At the GGA-PBEsol level, NiSi (Pnma) (MnP-type, b < a < c, equibiaxial tensile strain in the (001) plane, relaxed along the plane normal) (remark: the structure may change to another form before the highest stress; not well converged with the k-mesh, so an early peak may not be real) shows an average in-plane true stress at 9.5% biaxial strain of 13.9 GPa, an average in-plane true stress at 10% biaxial strain of 14.0 GPa, an average in-plane true stress at 12% biaxial strain of 15.4 GPa, an average in-plane true stress at 14% biaxial strain of 15.5 GPa, an average in-plane true stress at 14.5% biaxial strain of 15.6 GPa and an average in-plane true stress at 15% biaxial strain of 15.5 GPa.

According to r²SCAN, MoSi2 (I4/mmm) (C11b crystal, stretched equibiaxially in the (110) plane, thickness unconstrained) (remark: past the first instability in r2SCAN) has an average in-plane true stress at 10% biaxial strain of 31.8 GPa, an average in-plane true stress at 12% biaxial strain of 33.7 GPa, an average in-plane true stress at 14% biaxial strain of 34.6 GPa, an average in-plane true stress at 16% biaxial strain of 34.3 GPa and an average in-plane true stress at 18% biaxial strain of 32.6 GPa.

According to RPBE, SiO2 (P3121) (α-quartz structure, in biaxial tension in (10-10), equal strains in the plane, free along its normal) has an average in-plane true stress at 8% biaxial strain of 14.6 GPa, an average in-plane true stress at 10% biaxial strain of 18.1 GPa, an average in-plane true stress at 12% biaxial strain of 21.5 GPa, an average in-plane true stress at 14% biaxial strain of 24.5 GPa, an average in-plane true stress at 16% biaxial strain of 27.1 GPa and an average in-plane true stress at 18% biaxial strain of 29.1 GPa.

At the RPBE level, SiC (P63mc) (4H polytype, in biaxial tension in (0001), equal strains in the plane, free along its normal) shows an average in-plane true stress at 12% biaxial strain of 38.8 GPa, an average in-plane true stress at 14% biaxial strain of 40.9 GPa, an average in-plane true stress at 16% biaxial strain of 42.3 GPa, an average in-plane true stress at 18% biaxial strain of 43.0 GPa, an average in-plane true stress at 20% biaxial strain of 43.1 GPa and an average in-plane true stress at 22% biaxial strain of 42.7 GPa.

According to r²SCAN, LiNbO3 (R3c) (LiNbO3 structure, (10-10) biaxial tension, equal in-plane strains, zero out-of-plane normal stress) has an average in-plane true stress at 0.8% biaxial strain of 1.94 GPa, an average in-plane true stress at 2% biaxial strain of 4.55 GPa, an average in-plane true stress at 4% biaxial strain of 8.12 GPa, an average in-plane true stress at 5% biaxial strain of 9.36 GPa, an average in-plane true stress at 6% biaxial strain of 10.1 GPa and an average in-plane true stress at 6.4% biaxial strain of 10.2 GPa.

At the r²SCAN level, Ta (Im-3m) (stretched equally in all directions within (110), thickness unconstrained) (remark: past the first instability in r2SCAN) shows an average in-plane true stress at 8% biaxial strain of 13.1 GPa, an average in-plane true stress at 10% biaxial strain of 15.0 GPa, an average in-plane true stress at 12% biaxial strain of 15.9 GPa and an average in-plane true stress at 14% biaxial strain of 15.3 GPa.

At the GGA-PBEsol level, Ge (Fd-3m) (stretched equally in all directions within (111), thickness unconstrained) shows an average in-plane true stress at 12% biaxial strain of 10.8 GPa, an average in-plane true stress at 14% biaxial strain of 11.5 GPa, an average in-plane true stress at 16% biaxial strain of 11.8 GPa, an average in-plane true stress at 18% biaxial strain of 12.1 GPa, an average in-plane true stress at 20% biaxial strain of 12.1 GPa and an average in-plane true stress at 22% biaxial strain of 12.0 GPa.

According to r²SCAN, CoSi2 (Fm-3m) (fluorite structure, equibiaxial tensile strain in the (100) plane, relaxed along the plane normal) (remark: past the first instability in r2SCAN) has an average in-plane true stress at 14% biaxial strain of 27.2 GPa, an average in-plane true stress at 16% biaxial strain of 29.1 GPa, an average in-plane true stress at 18% biaxial strain of 30.6 GPa, an average in-plane true stress at 20% biaxial strain of 31.5 GPa, an average in-plane true stress at 22% biaxial strain of 32.1 GPa and an average in-plane true stress at 24% biaxial strain of 32.4 GPa.

At the RPBE level, W (Im-3m) (stretched equally in all directions within (110), thickness unconstrained) (remark: past the first instability in r2SCAN) shows an average in-plane true stress at 10% biaxial strain of 27.4 GPa, an average in-plane true stress at 10.8% biaxial strain of 27.5 GPa, an average in-plane true stress at 12% biaxial strain of 27.3 GPa and an average in-plane true stress at 14% biaxial strain of 25.0 GPa.

At the GGA-PBEsol level, Si2W (I4/mmm) (C11b crystal, stretched equibiaxially in the (100) plane, thickness unconstrained) (remark: past the first instability in r2SCAN) shows an average in-plane true stress at 10% biaxial strain of 30.5 GPa, an average in-plane true stress at 11.2% biaxial strain of 31.1 GPa, an average in-plane true stress at 12% biaxial strain of 31.0 GPa, an average in-plane true stress at 12.5% biaxial strain of 30.3 GPa, an average in-plane true stress at 13% biaxial strain of 28.7 GPa and an average in-plane true stress at 14% biaxial strain of 23.8 GPa.

At the r²SCAN level, Rh (Fm-3m) (stretched equally in all directions within (110), thickness unconstrained) (remark: run without spin, though a magnetic state lies lower at the highest stress) shows an average in-plane true stress at 0.8% biaxial strain of 4.50 GPa, an average in-plane true stress at 2% biaxial strain of 10.7 GPa, an average in-plane true stress at 4% biaxial strain of 19.3 GPa, an average in-plane true stress at 6% biaxial strain of 26.0 GPa and an average in-plane true stress at 8% biaxial strain of 31.0 GPa.

At the r²SCAN level, Mo (Im-3m) (stretched equally in all directions within (111), thickness unconstrained) (remark: past the first instability in r2SCAN) shows an average in-plane true stress at 18% biaxial strain of 39.5 GPa, an average in-plane true stress at 20% biaxial strain of 39.4 GPa, an average in-plane true stress at 22% biaxial strain of 39.1 GPa and an average in-plane true stress at 24% biaxial strain of 38.3 GPa.

According to GGA-PBEsol, Si3N4 (P63/m) (β-Si3N4-type structure, in biaxial tension in (11-20), equal strains in the plane, free along its normal) has an average in-plane true stress at 12% biaxial strain of 39.4 GPa, an average in-plane true stress at 14% biaxial strain of 42.8 GPa, an average in-plane true stress at 16% biaxial strain of 45.6 GPa and an average in-plane true stress at 16.2% biaxial strain of 45.8 GPa.

At the RPBE level, Ga2O3 (C2/m) (β-Ga2O3-type structure, b < c < a, β = 104°, equibiaxial tensile strain in the (001) plane, relaxed along the plane normal) (remark: past the first instability in r2SCAN) shows an average in-plane true stress at 6% biaxial strain of 15.8 GPa, an average in-plane true stress at 8% biaxial strain of 19.2 GPa, an average in-plane true stress at 8.4% biaxial strain of 19.4 GPa, an average in-plane true stress at 9% biaxial strain of 19.1 GPa and an average in-plane true stress at 10% biaxial strain of 17.8 GPa.

At the GGA-PBEsol level, C (Fd-3m) (stretched equally in all directions within (110), thickness unconstrained) shows an average in-plane true stress at 12% biaxial strain of 87.5 GPa, an average in-plane true stress at 14% biaxial strain of 91.9 GPa, an average in-plane true stress at 16% biaxial strain of 93.7 GPa, an average in-plane true stress at 18% biaxial strain of 93.2 GPa and an average in-plane true stress at 20% biaxial strain of 88.5 GPa.

At the r²SCAN level, NTi (Fm-3m) (stretched equally in all directions within (110), thickness unconstrained) (remark: run without spin, though a magnetic state lies lower at the highest stress; past the first instability in r2SCAN) shows an average in-plane true stress at 10% biaxial strain of 43.7 GPa, an average in-plane true stress at 12% biaxial strain of 48.8 GPa, an average in-plane true stress at 14% biaxial strain of 52.9 GPa, an average in-plane true stress at 16% biaxial strain of 56.2 GPa, an average in-plane true stress at 18% biaxial strain of 58.5 GPa and an average in-plane true stress at 20% biaxial strain of 60.0 GPa.

At the RPBE level, Ir (Fm-3m) (in biaxial tension in (111), equal strains in the plane, free along its normal) (remark: past the first instability in r2SCAN) shows an average in-plane true stress at 8% biaxial strain of 35.0 GPa, an average in-plane true stress at 10% biaxial strain of 38.1 GPa, an average in-plane true stress at 12% biaxial strain of 39.5 GPa, an average in-plane true stress at 13% biaxial strain of 39.7 GPa, an average in-plane true stress at 14% biaxial strain of 39.6 GPa and an average in-plane true stress at 16% biaxial strain of 38.2 GPa.

According to RPBE, NTa (P-6m2) (WC structure, (0001) biaxial tension, equal in-plane strains, zero out-of-plane normal stress) has an average in-plane true stress at 0.8% biaxial strain of 5.84 GPa, an average in-plane true stress at 2% biaxial strain of 13.9 GPa, an average in-plane true stress at 4% biaxial strain of 25.5 GPa, an average in-plane true stress at 6% biaxial strain of 35.1 GPa, an average in-plane true stress at 8% biaxial strain of 42.8 GPa and an average in-plane true stress at 10% biaxial strain of 48.9 GPa.

At the GGA-PBEsol level, InP (F-43m) (stretched equally in all directions within (100), thickness unconstrained) shows an average in-plane true stress at 0.8% biaxial strain of 0.70 GPa, an average in-plane true stress at 2% biaxial strain of 1.67 GPa, an average in-plane true stress at 4% biaxial strain of 3.13 GPa, an average in-plane true stress at 6% biaxial strain of 4.40 GPa, an average in-plane true stress at 8% biaxial strain of 5.53 GPa and an average in-plane true stress at 10% biaxial strain of 6.50 GPa.

At the r²SCAN level, GaN (P63mc) (wurtzite, equibiaxial tensile strain in the (0001) plane, out-of-plane stress relaxed) shows an average in-plane true stress at 0.8% biaxial strain of 3.41 GPa, an average in-plane true stress at 2% biaxial strain of 8.21 GPa, an average in-plane true stress at 4% biaxial strain of 15.3 GPa, an average in-plane true stress at 6% biaxial strain of 20.9 GPa, an average in-plane true stress at 8% biaxial strain of 25.5 GPa and an average in-plane true stress at 10% biaxial strain of 28.8 GPa.

At the GGA-PBEsol level, Si (Fd-3m) (stretched equally in all directions within (111), thickness unconstrained) shows an average in-plane true stress at 0.8% biaxial strain of 1.68 GPa, an average in-plane true stress at 2% biaxial strain of 4.05 GPa, an average in-plane true stress at 4% biaxial strain of 7.54 GPa, an average in-plane true stress at 6% biaxial strain of 10.5 GPa, an average in-plane true stress at 8% biaxial strain of 12.8 GPa and an average in-plane true stress at 10% biaxial strain of 14.6 GPa.

At the r²SCAN level, AsGa (F-43m) (stretched equally in all directions within (111), thickness unconstrained) shows an average in-plane true stress at 24% biaxial strain of 12.6 GPa.

According to RPBE, Si2Ti (Fddd) (C54 structure, axes b < a < c, in biaxial tension in (100), equal strains in the plane, free along its normal) has an average in-plane true stress at 0.8% biaxial strain of 3.20 GPa, an average in-plane true stress at 2% biaxial strain of 7.48 GPa, an average in-plane true stress at 4% biaxial strain of 13.3 GPa, an average in-plane true stress at 6% biaxial strain of 17.8 GPa and an average in-plane true stress at 8% biaxial strain of 21.0 GPa.

According to GGA-PBEsol, Ru (P63/mmc) (stretched equally in all directions within (10-10), thickness unconstrained) (remark: past the first instability in r2SCAN) has an average in-plane true stress at 15% biaxial strain of 44.7 GPa and an average in-plane true stress at 16% biaxial strain of 42.6 GPa.